Computed values

Compound & Symmetry & System & Functional & Result \\
\hline
intermetallic TaZnAg & P4/nmm, No. 129 & - & GGA-PBEsol & density 12.26 g/cm³; mean distance to the nearest neighbour 2.757 Å; lattice constant a 2.807 Å; lattice constant c 12.18 Å; mean distance from the Zn site to its 12 nearest neighbours 2.787 Å \\
Ga2Te3 & I41md & +1.5% biaxial strain in the (001) plane & rev-vdW-DF2 & energy relative to the unstrained cell 2.679 meV/atom; mean in-plane stress, positive in tension 0.812 GPa \\
RbBaCO3F & P-6m2, No. 187 & - & GGA-PBEsol & formation energy -2.46 eV/atom \\
La6Sb2Se3S & C2, No. 5 & - & HSEsol & computed band gap 0.00 eV \\